First-principles data

Compound	Case	Method	Remark	log10 of the rate in Hz at 100 °C for the lowest-barrier hop that takes H off a metal and into a hydroxyl, charge -1	log10 of the rate in Hz at 250 °C for the lowest-barrier hop that takes H off a metal and into a hydroxyl, charge -1	log10 of the rate in Hz at 400 °C for the lowest-barrier hop that takes H off a metal and into a hydroxyl, charge -1
interstitial H in non-crystalline In-Ga oxide of metal ratio In:Ga = 1:1	mean across sites	DD-PBE0 + transition-state theory with r2SCAN prefactors	a learned potential made the glass; not checked against measurements; only 9 of 32 sites gave a value; in r2SCAN it would probably ionise first at some sites; a larger cell would probably lower r2SCAN's barrier at some sites	-1.5	2.7	5.1